[PBE+D3(BJ)] In₃NPAs (space group P3m1), +0.75% uniaxial strain along [0001]: density of states N(E) averaged over approximately E_F ± 0.2 eV = 0.124 states/eV per atom, strain energy E_s = 0.462 meV/atom, σ_uniaxial (tensile > 0) = 0.816 GPa
[LDA+U] SrFe2P4O14 (space group P-1), spins alternating (001) planes: max. atomic spin moment m_s = 4.239 μ_B